[MACE-MPA-0+D3(BJ) (machine-learned potential)] Rb4I3BrF4 [Amm2], under uniaxial strain of +1% in the [001] direction: volume = 29.2 A^3/atom